Simulation summary

r2SCAN+rVV10 predicts that YCuO2 (11-22) on an InAs (100) substrate has a work of separation of 0.95 J/m², a shortest distance across of 2.15 Å and an interface dipole of -0.77 eV.
r2SCAN+rVV10 predicts that Sr2NBr (0001) on a PbTi3O7 (001) substrate has a work of separation of 0.38 J/m², a shortest distance across of 3.00 Å and an interface dipole of -0.69 eV.
r²SCAN gives Sb_Ge at the NiGe(001)/Ge(001) interface (incorporated dose: 1.03x10^14 at/cm2) (remark: the contact is strongly strained; the reference site may not be converged; an idealized interface; this method failed its lab check) a segregation energy (from the interior of Ge) of -1.13 eV, a segregation energy (from the interior of NiGe) of -0.69 eV and a partition energy (inside NiGe less inside Ge) of -0.44 eV.
r2SCAN+rVV10 with HSE06 band edges gives a Sr4As2O (001)/ferroelectric orthorhombic HfO2 (100) heterostructure a valence offset (film less substrate) of 3.38 eV and a conduction offset (film less substrate) of -0.92 eV.
r2SCAN with HSE06 band edges predicts that Ba on amorphous SiO2 (remark: a learned potential made the glass; doubtful) has a hole barrier of 6.42 eV.
r2SCAN+rVV10 predicts that RuO2 (100) (rutile type) with a Zn (0001) overlayer (remark: this method failed its lab check) has a work of separation of 1.43 J/m², a work of adhesion (at most twice the metal's surface energy) of 1.15 J/m² and a contact angle of 0 degrees.
r2SCAN with HSE06 band edges predicts that Co3Ca/a-HfO2 (remark: a learned potential made the glass; doubtful) has a hole barrier of 4.483 eV.
r2SCAN with HSE06 band edges predicts that crystalline Ta3NbN4 on amorphous HfO2 with 4.5 O/nm² between them (remark: a learned potential made the glass; doubtful) has a hole barrier of 2.83 eV.